{"compound": "Rh₃Si₂", "space_group": "P3̄m1, #164", "system": "neutral Rh vacancy (11-fold site), under -1% of biaxial strain in the (0001) plane, 30-atom cell, Si-rich", "method": "DFT (PBEsol)", "defect formation enthalpy ΔHf [eV]": 1.09}
{"compound": "Ba₂CoMnO₆", "space_group": "P3̄m1, #164", "method": "r2SCAN meta-GGA", "enthalpy of formation [eV per atom]": -2.33}
{"compound": "RbBr (rubidium bromide)", "system": "film with its surfaces parallel to the (001) planes, about 10 Å thick", "method": "DFT (PBEsol)", "ionization potential (IP) [eV]": 5.85}
{"compound": "Ge₂Pb₃Si", "space_group": "P3m1, #156", "system": "(112̄0) facet, 9.0 Å film", "method": "DFT (PBE)", "mean distance to the closest neighbouring atom [Å]": 2.749, "film thickness measured between the outermost atomic centers [Å]": 7.577, "min. internuclear distance [Å]": 2.693}